crystal & space group & theory & result \\
\hline
YLuCo$_{4}$Ge$_{4}$ & #65 & HISS & bulk modulus 152 GPa \\
Y$_{6}$Pd$_{2}$LiHg$_{3}$ & #107 & GAM & energy of formation -0.29 eV per atom \\